| crystal | case | method | remark | stable charge state at the VBM of 4H-SiC [e] | thermodynamically stable charge state with the Fermi level at the 4H-SiC CBM [e] |
|---|---|---|---|---|---|
| near-interface C interstitial in nitrided SiO₂/4H-SiC on the polar faces | 0.6 Å into the amorphous SiO2 from interface 2, the C face, (000-1), of 4H-SiC against nitrided SiO2, bonded to 1 N + 1 O + 1 Si at charge +2, bonded to 1 N + 1 O + 2 Si at charge -2 | HSE06 | one site in one model; shallow levels aren't counted; includes a wider rearrangement of the stack | 0.00 | -1 |